Relaxed structures from a DFT study of these cases:
- solid Sc(C5H4SiMe3)3 (C5H4SiMe3 has SMILES C[Si](C)(C)c1cc[cH-]c1); molecular crystal, hypothetical packing copied from the Lu analogue
- gaseous Sc(C5H4SiMe3)3 (C5H4SiMe3 has SMILES C[Si](C)(C)c1cc[cH-]c1); hypothetical packing copied from the Lu analogue

They can include metastable forms, forms that only their symmetry keeps from distorting, and reference structures, such as a clean host or a free molecule. Many lattices were held, and may come from another functional.

The crystal (ScSi3C24H39), relaxed in rev-vdW-DF2 with the lattice free:
{"group": "Pbca", "cell": {"a": 8.029, "b": 22.11, "c": 28.401}, "sites": [["C", "8c", 0.032, 0.5884, 0.0115], ["C", "8c", 0.0464, 0.7232, 0.2927], ["C", "8c", 0.0526, 0.5834, 0.3546], ["C", "8c", 0.0574, 0.0635, 0.6889], ["C", "8c", 0.0649, 0.7141, 0.7864], ["C", "8c", 0.0665, 0.0994, 0.352], ["C", "8c", 0.0719, 0.5844, 0.6844], ["C", "8c", 0.0897, 0.0917, 0.0093], ["C", "8c", 0.1355, 0.7295, 0.9671], ["C", "8c", 0.1559, 0.202, 0.9164], ["C", "8c", 0.1633, 0.2344, 0.4172], ["C", "8c", 0.1819, 0.1895, 0.5807], ["C", "8c", 0.1886, 0.2485, 0.3149], ["C", "8c", 0.1937, 0.247, 0.0791], ["C", "8c", 0.1983, 0.6989, 0.3116], ["C", "8c", 0.2036, 0.7171, 0.4475], ["C", "8c", 0.207, 0.1695, 0.6283], ["C", "8c", 0.218, 0.6784, 0.9474], ["C", "8c", 0.227, 0.2262, 0.1256], ["C", "8c", 0.2285, 0.698, 0.8013], ["C", "8c", 0.2331, 0.5412, 0.9239], ["C", "8c", 0.2402, 0.5778, 0.261], ["C", "8c", 0.2409, 0.2227, 0.6552], ["C", "8c", 0.2466, 0.0376, 0.5964], ["H", "8c", 0.0217, 0.6272, 0.0358], ["H", "8c", 0.0225, 0.6056, 0.5104], ["H", "8c", 0.0294, 0.1836, 0.7274], ["H", "8c", 0.0337, 0.728, 0.9924], ["H", "8c", 0.0378, 0.0508, 0.3493], ["H", "8c", 0.0385, 0.6246, 0.1634], ["H", "8c", 0.039, 0.0923, 0.8376], ["H", "8c", 0.0477, 0.6018, 0.3906], ["H", "8c", 0.0491, 0.5474, 0.033], ["H", "8c", 0.059, 0.5397, 0.7012], ["H", "8c", 0.0608, 0.2463, 0.3275], ["H", "8c", 0.063, 0.0877, 0.7227], ["H", "8c", 0.0642, 0.5339, 0.3575], ["H", "8c", 0.0644, 0.1756, 0.8968], ["H", "8c", 0.0655, 0.1974, 0.2157], ["H", "8c", 0.0677, 0.0932, 0.1626], ["H", "8c", 0.0682, 0.5702, 0.8259], ["H", "8c", 0.0728, 0.0445, 0.0211], ["H", "8c", 0.0728, 0.015, 0.6969], ["H", "8c", 0.0731, 0.1103, 0.3898], ["H", "8c", 0.0734, 0.619, 0.7123], ["H", "8c", 0.0811, 0.2041, 0.3982], ["H", "8c", 0.0875, 0.0841, 0.5072], ["H", "8c", 0.0986, 0.1203, 0.041], ["H", "8c", 0.1253, 0.5862, 0.2407], ["H", "8c", 0.126, 0.5415, 0.8998], ["H", "8c", 0.1339, 0.0389, 0.5744], ["H", "8c", 0.1468, 0.5501, 0.5739], ["H", "8c", 0.1539, 0.0493, 0.9028], ["H", "8c", 0.1544, 0.0947, 0.2398], ["H", "8c", 0.1588, 0.1603, 0.5506], ["H", "8c", 0.166, 0.6709, 0.4558], ["H", "8c", 0.1834, 0.2191, 0.0477], ["H", "8c", 0.2182, 0.1526, 0.8006], ["H", "8c", 0.2338, 0.724, 0.6929], ["H", "8c", 0.2351, 0.0096, 0.1078], ["H", "8c", 0.2433, 0.1791, 0.1361], ["H", "8c", 0.2437, 0.0046, 0.439], ["H", "8c", 0.2448, 0.0284, 0.2648], ["Sc", "8c", 0.071, 0.7315, 0.8755], ["Si", "8c", 0.2174, 0.5999, 0.9718], ["Si", "8c", 0.2306, 0.0894, 0.6488], ["Si", "8c", 0.2327, 0.6159, 0.3204]]}

A free molecule (24 C, 39 H, 1 Sc and 3 Si atoms), relaxed in rev-vdW-DF2:
67
pbc="F F F"
H -0.751 -2.972 0.559
H -0.84 -4.266 1.777
H 0.68 -3.376 1.535
H -0.427 -1.825 5.318
H -0.528 -3.535 4.822
H 0.931 -2.582 4.456
H -3.06 -1.2 3.858
H -3.197 -2.9 3.356
H -3.301 -1.609 2.143
H 5.404 2.179 0.142
H 4.296 2.684 1.438
H 5.143 3.908 0.472
H 3.134 3.47 -3.285
H 4.688 2.719 -2.861
H 4.399 4.44 -2.495
H 2.414 5.264 -0.328
H 1.564 4.067 0.676
H 1.118 4.275 -1.034
H -4.036 -2.469 -3.933
H -3.031 -1.048 -4.313
H -4.458 -0.867 -3.269
H -1.634 -4.035 -2.803
H -0.637 -2.696 -3.399
H -0.457 -3.26 -1.719
H -4.082 -3.61 -1.095
H -4.445 -2.029 -0.368
H -3.055 -2.982 0.21
H -0.196 3.02 2.124
H 2.257 1.896 2.015
H 2.09 -2.018 -0.321
H 0.782 -1.193 -2.533
H -0.901 2.951 -1.866
H -2.186 2.585 0.48
H -1.988 1.059 2.505
H 1.958 -0.768 2.291
H 3.406 0.097 0.694
H 1.27 1.437 -2.851
H -0.886 0.607 -3.176
H -2.918 -0.004 0.624
C -0.418 -3.27 1.565
C -0.168 -2.538 4.519
C -2.79 -1.918 3.067
C 4.645 2.927 0.422
C 3.931 3.444 -2.524
C 1.966 4.257 -0.331
C -3.619 -1.536 -3.519
C -1.187 -3.067 -2.52
C -3.625 -2.694 -0.686
C 0.024 1.955 2.196
C 1.317 1.362 2.132
C 2.075 -1.001 -0.713
C 1.383 -0.566 -1.881
C -1.309 2.009 -1.5
C -1.987 1.816 -0.263
C -0.913 0.923 2.416
C 1.157 -0.032 2.278
C 2.782 0.106 -0.197
C 1.64 0.81 -2.043
C -1.323 0.78 -2.193
C -2.363 0.458 -0.189
C -0.237 -0.33 2.427
C 2.489 1.259 -0.978
C -1.942 -0.215 -1.386
Si -0.92 -2.01 2.876
Si 3.246 2.965 -0.837
Si -2.556 -1.877 -2.001
Sc 0.18 0.571 0.016

A free molecule (24 C, 39 H, 1 Sc and 3 Si atoms), relaxed in rev-vdW-DF2:
67
pbc="F F F"
H -1.529 -2.768 -3.025
H -2.703 -4.104 -3.025
H -1.584 -3.908 -1.658
H -5.396 -2.813 -0.001
H -5.137 -4.121 -1.185
H -4.069 -3.972 0.23
H -5.002 -2.005 -3.465
H -3.851 -0.655 -3.406
H -5.238 -0.685 -2.294
H 1.418 -1.825 4.79
H -0.077 -0.887 4.565
H 1.22 -0.249 5.595
H 4.168 0.667 2.6
H 4.116 -0.822 3.568
H 3.91 0.764 4.358
H 0.024 1.819 2.936
H 1.572 2.381 2.261
H 1.329 2.356 4.018
H 1.499 4.173 -3.332
H 3.065 3.332 -3.335
H 2.887 4.873 -2.457
H 1.203 4.968 0.186
H -0.165 4.366 -0.774
H 0.305 3.53 0.725
H 3.983 3.501 0.043
H 4.108 1.933 -0.779
H 3.218 2.064 0.756
H -1.859 1.912 0.991
H -1.29 -0.177 2.615
H 0.325 -3.68 0.038
H 2.225 -2.343 -1.33
H -1.655 -0.168 -3.079
H 0.668 -1.532 -3.282
H -3 0.932 -1.236
H -2.042 -2.431 1.351
H -0.019 -2.438 2.398
H 3.002 -0.242 0.164
H -1.138 2.156 -1.815
H 2.603 -0.039 -2.177
C -2.204 -3.358 -2.386
C -4.627 -3.399 -0.528
C -4.478 -1.314 -2.785
C 1.018 -0.807 4.666
C 3.671 0.179 3.455
C 1.115 1.811 3.084
C 2.379 3.929 -2.715
C 0.696 4.053 -0.161
C 3.431 2.576 -0.193
C -2.03 0.859 0.767
C -1.727 -0.242 1.622
C 0.831 -2.772 0.367
C 1.836 -2.068 -0.353
C -0.69 0.159 -2.701
C 0.537 -0.557 -2.813
C -2.648 0.342 -0.392
C -2.121 -1.421 0.957
C 0.67 -2.131 1.615
C 2.236 -0.966 0.431
C -0.416 1.375 -2.041
C 1.554 0.24 -2.249
C -2.673 -1.079 -0.321
C 1.501 -0.978 1.666
C 0.979 1.432 -1.719
Si -3.48 -2.276 -1.512
Si 1.81 0.06 3.194
Si 1.871 2.98 -1.169
Sc -0.134 -0.487 -0.322
